Simulation summary

crystal, symmetry, case, functional, remark, theoretical band-gap energy [eV]
BaMn2Bi2 (101), "I4/mmm, No. 139", 4.3 Å slab, PBEsol, not the ground state, 0.0
CdHgS2 (11-20), "R3m, No. 160", 8.3 Å slab, r2SCAN, -, 1.5
TiNb, "Pm-3m, No. 221", -, LDA, -, 0.0
B19 TiAu, Pmma, "(100) surface, 9.2 Å film", HSE06, -, 0.0
TiW7O16, "P1, No. 1", -, HSE06, -, 0.0
Nb4MnFe3, "Im-3m, No. 229", -, HSE06, -, 0.0
GeSSe, "Pmm2, No. 25", "isolated sheet, 1 monolayer", HISS, -, 1.9
Mg2La3Au3Sn (010), "Amm2, No. 38", 19.6 Å slab, BEEF-vdW, -, 0.0
MgAgCu2, -, "thin (100)-oriented layer, thickness ≈ 10 Å, indexed as {110} in the underlying tetragonal cell, Au substituted for the outermost Ag", r2SCAN, -, 0.0
La6GaSn2, "P-62m, No. 189", -, AM05, -, 0.0
CeCo2Ge2 (100), "I4/mmm, No. 139", 4.0 Å slab, r2SCAN, -, 0.2
Ru2IrO6, "P-3m1, No. 164", -, BEEF-vdW, -, 0.0